At the r²SCAN level, As2Cd2Eu (0001) (P-3m1, #164) (7.1 Å slab) (remark: doubtful) shows an electronic DOS in a window of about ±0.2 eV centered on the Fermi energy of 0.112 states/eV per atom and an electron spin polarization in an energy window around E$_{F}$ of 83.04 %. At the r²SCAN level, MoTi$_{2}$Si$_{6}$ (C222, No. 21) shows a heat of formation of -0.51 eV per atom. According to RPBE, Ti substituting for Ga (site 4 of 5) in InGa5P5As (P3m1) (20% Ti) has a total spin moment per cell of 1 μ_B and a largest on-site spin moment of 0.906 μ_B. At the PBEsol level, a P atom occupying a N lattice site (PN) in B1 indium nitride (1/16 substitution) shows a lattice constant a of 4.700 Å, a doped-site bond distance d$_{avg}$, averaged over the 6 nearest neighbours of 2.495 Å and an atomic volume change ΔΩ/Ω$_{0}$ of 3.889 %. According to PET-OMAD-S+D3(BJ) (machine-learned potential), a sheet of WSeS (remark: doubtful: the cell and its end members may not have kept one structure) has an alloy formation energy referenced to the corresponding WSe$_{2}$ and WS$_{2}$ sheets of -4.482 meV/atom. According to PBE+D3(BJ), ordered InTe$_{0.5}$Se$_{0.5}$ (R3m, No. 160) has a volume per atom of 32.1 Å³/atom. According to PBE, ordered AlAs$_{0.25}$Sb$_{0.75}$ (P$\bar{4}$3m, No. 215) has a calculated VBM–CBM gap of 0.78 eV. According to LDA, ordered Cs$_{0.5}$K$_{0.5}$F (P4/mmm, No. 123) has a maximum zone-centre vibrational frequency of the computational cell of 228.9 cm^-1. At the MACE-MPA-0+D3(BJ) (machine-learned potential) level, a neutral Mg vacancy (site 1 of 2) in Mg2GeSiO6 (R3) (40-atom cell, from the pure elements) shows an energy of formation of 7.60 eV. At the LDA level, the (100) surface of TiCuAl4 (P4/nmm) (6.1 Å film) shows an electronic DOS in a window of about ±0.2 eV centered on the Fermi energy of 0.839 states/eV per atom. At the PBEsol level, molybdenum tetraphosphide (C2/c, No. 15) shows a closest atom–atom distance of 2.195 Å. According to PBEsol, an ordered Ga$_{0.5}$Al$_{0.5}$N(110) slab (P4/mmm, No. 123) (8.3 Å thin film) has an ionization potential (IP) of 4.40 eV. At the r²SCAN level, PtAg$_{3}$ (Pm$\bar{3}$m, No. 221) (remark: doubtful: it includes the strain energy of another functional's geometry) shows a mixing enthalpy (reference states: Ag and Pt, both in space group Fm$\bar{3}$m) of -22.00 meV/atom. At the r²SCAN+D3(BJ)-ATM level, ordered InSe$_{0.5}$S$_{0.5}$ (P3m1, No. 156) shows a heat of formation of -0.70 eV per atom. At the PBE level, the (11-20) surface of PtNi2Si6 (P-3m1) (7.9 Å film) shows an E$_{surf}$ of 0.97 J m⁻². At the PBE+D3(BJ) level, a two-dimensional crystal of ordered W$_{0.25}$Mo$_{0.75}$Se$_{0.25}$Te$_{1.75}$ (Pm, No. 6) (layer count 1) shows a heat of formation of -0.18 eV per atom.